{"formula": "Zn3Cd", "sg": "Imm2", "xc": "PBEsol", "Cd–neighbour distance averaged over the 12 closest atoms [Å]": 2.857}